Relaxed structures from a DFT study of the gas-phase protolysis Al(C2H5)2(OH) + H2O → Al(C2H5)(OH)2 + C2H6

They can include metastable forms and fragments. Learned potentials proposed many of the starting structures.

A free molecule (1 Al, 4 C, 11 H and 1 O atoms, singlet), relaxed in ωB97X-D3(BJ):
17
pbc="F F F"
Al -0.309 -0.721 0.259
C 1.52 -1.394 0.308
H 1.578 -2.308 -0.311
H 1.74 -1.742 1.335
C 2.574 -0.372 -0.146
H 3.601 -0.775 -0.104
H 2.558 0.536 0.48
H 2.4 -0.04 -1.183
C -0.772 1.11 -0.255
H -0.22 1.804 0.407
H -0.351 1.303 -1.26
C -2.272 1.439 -0.235
H -2.484 2.481 -0.532
H -2.706 1.297 0.769
H -2.84 0.788 -0.922
O -1.544 -1.82 0.692
H -2.474 -1.585 0.699

A free molecule (1 Al, 2 C, 7 H and 2 O atoms, singlet), relaxed in ωB97X-D3(BJ):
12
pbc="F F F"
Al 1.204 -0.074 0.177
C -0.403 0.116 -0.899
H -0.404 -0.681 -1.664
H -0.323 1.055 -1.477
C -1.713 0.09 -0.097
H -2.602 0.201 -0.741
H -1.834 -0.856 0.457
H -1.752 0.903 0.647
O 1.18 -0.259 1.871
H 0.376 -0.279 2.393
O 2.725 -0.064 -0.577
H 3.547 -0.153 -0.09

The reactants' complex (1 Al, 4 C, 13 H and 2 O atoms, singlet), relaxed in ωB97X-D3(BJ):
20
pbc="F F F"
Al -0.313 -0.292 0.516
C 1.298 -1.272 1.055
H 1.066 -2.35 1.144
H 1.604 -0.959 2.071
C 2.469 -1.067 0.08
H 3.377 -1.623 0.371
H 2.752 -0.003 0.006
H 2.208 -1.396 -0.942
C -0.19 1.54 -0.19
H 0.14 2.202 0.633
H 0.619 1.607 -0.942
C -1.501 2.089 -0.778
H -1.423 3.137 -1.115
H -2.323 2.038 -0.045
H -1.838 1.512 -1.661
O -1.838 -0.704 1.28
H -1.899 -1.093 2.153
O -1.047 -1.249 -1.122
H -1.887 -1.481 -0.677
H -1.275 -0.637 -1.836
